With LDA, we obtain for CuAl2 (P-3m1) (-1% biaxial strain in the (0001) plane) a min. optical phonon freq. at Γ (imag. as negative) of 160.7 cm⁻¹.